Computed values

compound	space group	system	theory	remark	result
Mg2MnWN4	P-1	-	DFT (r2SCAN)	the magnetic order is undecided	largest atomic moment 2.13 μB; magnetisation 0.31 T; size of the spin polarisation at Fermi level 85 %
SnCu3Li7Na4Te9	C2221, no. 20	(100) surface	DFT (r2SCAN)	-	surface energy 0.22 J/m²
LaNi2Ag3Sb4	Cm	no spin	r2SCAN+rVV10	-	volume 21.2 Å³ per atom
Al3FeN4	P-42m, no. 111	-	DFT (r2SCAN)	-	magnetic moment 0.00 μB per atom
NbTiN2	P63/mmc, no. 194	-	DFT (r2SCAN)	-	shear modulus 182 GPa; Young's modulus 455 GPa
GaIn2MnTi4	Pmmm, no. 47	(120) surface	DFT (r2SCAN)	-	surface energy 1.64 J/m²
CuAsF5	P-1, no. 2	-	r2SCAN+rVV10	-	largest atomic moment 0.73 μB; lead of parallel spins over the best other order -26 meV per magnetic atom
Ba3SeO6	R-3, no. 148	-	DFT (r2SCAN)	-	magnetic moment 0.00 μB per atom
Cu2O3	R-3c, no. 167	-	r2SCAN+U+rVV10	-	magnetic moment 0.00 μB per atom
Bi3SnIn5	P-43m, no. 215	(311) surface	r2SCAN+rVV10	-	surface energy 0.50 J/m²
AlGa4Ru6Cr	Immm, no. 71	(132) surface	DFT (r2SCAN)	-	surface energy 2.10 J/m²
NbLaBaO5	P1, no. 1	-	DFT (r2SCAN)	-	formation energy -3.34 eV per atom
Ni2Ba3O5	P4/mmm, no. 123	-	r2SCAN+U	-	density 5.40 g/cm³; energy above competing phases 272 meV/atom
PbPdNd2	P21/m, no. 11	-	DFT (r2SCAN)	4f moments left out; the magnetic order is undecided	largest atomic moment 0.09 μB; magnetisation 0.04 T; size of the spin polarisation at Fermi level 7 %
Nb3Ni2Si3	Cmcm	(130) surface, no spin	DFT (r2SCAN)	-	surface energy 2.17 J/m²
TaTiO4	P21/c, no. 14	-	r2SCAN+U	-	density 6.39 g/cm³; energy above competing phases 29 meV/atom